Crystal, Case, Theory, Remark, Result
gaseous SiMe2(NMe2), name: (dimethylamido)dimethylsilicon, ωB97X-D3(BJ), -, Hirshfeld charge of the silicon atom 0.26 e; Hirshfeld charge on each CH3 ligand -0.09 e; net charge on the dimethylamino ligand from Hirshfeld population analysis -0.08 e; Hirshfeld ρs(Si) 0.68; spin population (Hirshfeld) of each Me ligand 0.09; Hirshfeld spin on the dimethylamide ligand 0.15
gaseous SiF(NMe2)2⁻, "singlet, anion of: bis(dimethylamido)fluorosilicon", ωB97X-D3(BJ), -, Hirshfeld charge of the silicon atom -0.01 e; Hirshfeld charge of the fluorine atom -0.29 e; lowest Hirshfeld group charge among the N(CH3)2 ligands -0.36 e; most positive Hirshfeld fragment charge of a dimethylamido (NMe2) ligand -0.34 e
gaseous SiMe(OMe)2⁺, "singlet, cation of: dimethoxo(methyl)silicon", ωB97X-D3(BJ), -, Hirshfeld charge of the silicon atom 0.78 e; q_Hirshfeld(CH₃) 0.14 e; q_Hirshfeld per OCH₃ ligand 0.04 e
gaseous SiCl2(NiPr2), name: dichloro(diisopropylamido)silicon, ωB97X-D3(BJ), -, Hirshfeld charge of the silicon atom 0.28 e; least positive Hirshfeld charge at a single Cl center -0.14 e; maximum Hirshfeld atomic charge q_max(Cl) -0.12 e; Hirshfeld charge on the diisopropylamido ligand -0.02 e; Hirshfeld ρs(Si) 0.62; lowest Hirshfeld spin population on a single Cl atom 0.10
gaseous Si(NH2)⁺, "singlet, cation of: amidosilicon", ωB97X-D3(BJ), -, Hirshfeld charge of the silicon atom 0.84 e; Hirshfeld charge of the amido ligand 0.16 e
gaseous SiHClBr⁺, "singlet, cation of: bromochlorosilyl radical", ωB97X-D3(BJ), -, Hirshfeld charge of the silicon atom 0.65 e; Hirshfeld charge of the hydrogen atom 0.04 e; Hirshfeld charge of the chlorine atom 0.12 e; Hirshfeld charge of the bromine atom 0.20 e
gaseous SiPhF2⁻, "singlet, anion of: difluoro(phenyl)silicon", ωB97X-D3(BJ), -, Hirshfeld charge of the silicon atom -0.04 e; Hirshfeld charge on the phenyl ligand -0.39 e; charge on each fluorine atom by Hirshfeld partitioning -0.29 e
gaseous Si(OH)(OMe)3, name: hydroxytrimethoxysilane, ωB97X-D3(BJ), -, Hirshfeld charge of the silicon atom 0.55 e; Hirshfeld charge on the OH ligand -0.14 e; q_Hirshfeld per OCH₃ ligand -0.14 e
gaseous SiFI2, name: fluorodiiodosilyl radical, ωB97X-D3(BJ), -, Hirshfeld charge of the silicon atom 0.27 e; Hirshfeld charge of the fluorine atom -0.19 e; charge on each iodine atom by Hirshfeld partitioning -0.04 e; Hirshfeld ρs(Si) 0.60; Hirshfeld ρs(F) 0.06; spin population (Hirshfeld) of each iodine atom 0.17
gaseous SiF3(Me-amd)⁺, "doublet, cation of: (N,N'-dimethylacetamidinato)trifluorosilane", ωB97X-D3(BJ), -, "Hirshfeld charge of the silicon atom 0.62 e; least positive Hirshfeld charge at a single F center -0.18 e; maximum Hirshfeld atomic charge q_max(F) -0.17 e; Hirshfeld charge on the N,N'-dimethylacetamidinato ligand 0.91 e; Hirshfeld ρs(Si) 0.02; spin population (Hirshfeld) of each fluorine atom 0.00"
gaseous SiFCl⁺, "doublet, cation of: chlorofluorosilylene", ωB97X-D3(BJ), -, Hirshfeld charge of the silicon atom 0.89 e; Hirshfeld charge of the fluorine atom -0.07 e; Hirshfeld charge of the chlorine atom 0.19 e; Hirshfeld ρs(Si) 0.73; Hirshfeld ρs(F) 0.09; Hirshfeld ρs(Cl) 0.18
gaseous Si(O)Me, name: methyloxosilicon, ωB97X-D3(BJ), -, Hirshfeld charge of the silicon atom 0.44 e; Hirshfeld charge of the oxygen atom -0.44 e; q_Hirshfeld(CH₃) 0.00 e; Hirshfeld ρs(Si) 0.61; Hirshfeld ρs(O) 0.19; Hirshfeld spin population of the methyl group 0.20
gaseous Si(NMe2)3(NEtMe), name: tris(dimethylamino)(ethylmethylamino)silane, ωB97X-D3(BJ), -, Hirshfeld charge of the silicon atom 0.46 e; Hirshfeld fragment charge of each dimethylamide ligand -0.12 e; net charge on the NEtMe moiety from Hirshfeld population analysis -0.11 e
gaseous SiHF3⁻, "doublet, anion of: trifluorosilane", ωB97X-D3(BJ), the ion is at best metastable, Hirshfeld charge of the silicon atom 0.09 e; Hirshfeld charge of the hydrogen atom -0.14 e; least positive Hirshfeld charge at a single F center -0.33 e; maximum Hirshfeld atomic charge q_max(F) -0.29 e; Hirshfeld ρs(Si) 0.72; Hirshfeld ρs(H) 0.05
gaseous SiHBr⁻, "doublet, anion of: bromosilylene", ωB97X-D3(BJ), -, Hirshfeld charge of the silicon atom -0.42 e; Hirshfeld charge of the hydrogen atom -0.17 e; Hirshfeld charge of the bromine atom -0.41 e; Hirshfeld ρs(Si) 0.88; Hirshfeld ρs(H) 0.04; Hirshfeld ρs(Br) 0.08
gaseous SiMe3I⁺, "doublet, cation of: iodotrimethylsilane", ωB97X-D3(BJ), -, Hirshfeld charge of the silicon atom 0.45 e; Hirshfeld charge on each CH3 ligand 0.02 e; Hirshfeld charge of the iodine atom 0.47 e; Hirshfeld ρs(Si) 0.02; spin population (Hirshfeld) of each Me ligand 0; Hirshfeld ρs(I) 0.95
gaseous Si(NMe2)(OMe)2, name: (dimethylamido)dimethoxosilicon, ωB97X-D3(BJ), -, Hirshfeld charge of the silicon atom 0.37 e; net charge on the dimethylamino ligand from Hirshfeld population analysis -0.06 e; q_Hirshfeld per OCH₃ ligand -0.16 e; Hirshfeld ρs(Si) 0.69; Hirshfeld spin on the dimethylamide ligand 0.14; net Hirshfeld spin per methoxy fragment 0.07
gaseous SiCl3(OH), name: trichloro(hydroxy)silane, ωB97X-D3(BJ), -, Hirshfeld charge of the silicon atom 0.40 e; least positive Hirshfeld charge at a single Cl center -0.11 e; maximum Hirshfeld atomic charge q_max(Cl) -0.08 e; Hirshfeld charge on the OH ligand -0.11 e
gaseous SiHCl2Br, name: bromodichlorosilane, ωB97X-D3(BJ), -, Hirshfeld charge of the silicon atom 0.32 e; Hirshfeld charge of the hydrogen atom -0.05 e; charge on each chlorine atom by Hirshfeld partitioning -0.10 e; Hirshfeld charge of the bromine atom -0.08 e
gaseous SiF2, name: silicon difluoride, ωB97X-D3(BJ), -, Hirshfeld charge of the silicon atom 0.41 e; charge on each fluorine atom by Hirshfeld partitioning -0.21 e
gaseous SiH2Me, name: dihydrido(methyl)silicon, ωB97X-D3(BJ), -, Hirshfeld charge of the silicon atom 0.22 e; Hirshfeld charge q per single-atom H ligand on the central Si -0.07 e; q_Hirshfeld(CH₃) -0.07 e; Hirshfeld ρs(Si) 0.82; Hirshfeld ρs per terminal H at the central Si 0.05; Hirshfeld spin population of the methyl group 0.09
gaseous Si(NCO)3⁻, "singlet, anion of: tris(isocyanato)silicon", ωB97X-D3(BJ), -, Hirshfeld charge of the silicon atom 0.17 e; Hirshfeld charge on each isocyanato ligand -0.39 e
gaseous SiMeBr⁻, "doublet, anion of: bromo(methyl)silicon", ωB97X-D3(BJ), -, Hirshfeld charge of the silicon atom -0.32 e; q_Hirshfeld(CH₃) -0.28 e; Hirshfeld charge of the bromine atom -0.40 e; Hirshfeld ρs(Si) 0.83; Hirshfeld spin population of the methyl group 0.10; Hirshfeld ρs(Br) 0.07
gaseous SiMe3(SH)⁺, "doublet, cation of: trimethyl(sulfanyl)silane", ωB97X-D3(BJ), -, Hirshfeld charge of the silicon atom 0.45 e; least positive q_Hirshfeld on one Me ligand 0.02 e; most positive sum of stockholder (Hirshfeld) atomic charges over one methyl ligand 0.03 e; Hirshfeld partial charge of the hydrosulfido ligand 0.48 e; Hirshfeld ρs(Si) 0.03; Hirshfeld spin population per methyl ligand (minimum value) 0.00
gaseous SiF2(NMe2), name: (dimethylamido)difluorosilicon, ωB97X-D3(BJ), -, Hirshfeld charge of the silicon atom 0.43 e; charge on each fluorine atom by Hirshfeld partitioning -0.20 e; net charge on the dimethylamino ligand from Hirshfeld population analysis -0.04 e; Hirshfeld ρs(Si) 0.70; spin population (Hirshfeld) of each fluorine atom 0.07; Hirshfeld spin on the dimethylamide ligand 0.16
gaseous Si(SH)3, name: tris(sulfanyl)silicon, ωB97X-D3(BJ), -, Hirshfeld charge of the silicon atom 0.17 e; q_Hirshfeld per SH ligand -0.06 e; Hirshfeld ρs(Si) 0.60; Hirshfeld spin population on each sulfanyl ligand 0.13
gaseous SiHFBr2⁺, "doublet, cation of: dibromofluorosilane", ωB97X-D3(BJ), -, Hirshfeld charge of the silicon atom 0.55 e; Hirshfeld charge of the hydrogen atom 0.02 e; Hirshfeld charge of the fluorine atom -0.12 e; charge on each bromine atom by Hirshfeld partitioning 0.28 e; Hirshfeld ρs(Si) 0.01; Hirshfeld ρs(H) 0.00
gaseous SiH(NEt2)2, name: bis(diethylamido)hydridosilicon, ωB97X-D3(BJ), -, Hirshfeld charge of the silicon atom 0.25 e; Hirshfeld charge of the lone H atom attached to the central Si atom -0.09 e; least positive Hirshfeld charge on one diethylamido ligand -0.10 e; most positive Hirshfeld charge on one diethylamido ligand -0.06 e; Hirshfeld ρs(Si) 0.66; Hirshfeld spin population on the terminal H atom bonded to the central Si 0.08
gaseous Si(nPr)F2⁻, "singlet, anion of: difluoro(propyl)silicon", ωB97X-D3(BJ), -, Hirshfeld charge of the silicon atom -0.09 e; Hirshfeld charge on the propyl ligand -0.32 e; charge on each fluorine atom by Hirshfeld partitioning -0.30 e
gaseous SiCl(NMe2)2⁺, "singlet, cation of: chlorobis(dimethylamido)silicon", ωB97X-D3(BJ), -, Hirshfeld charge of the silicon atom 0.62 e; Hirshfeld charge of the chlorine atom 0.04 e; Hirshfeld fragment charge of each dimethylamide ligand 0.17 e
gaseous SiF3(hfac)⁺, "doublet, rearranged, cation of: trifluoro(hexafluoroacetylacetonato)silane", ωB97X-D3(BJ), -, Hirshfeld charge of the silicon atom 0.74 e; Hirshfeld ρs(Si) 0.01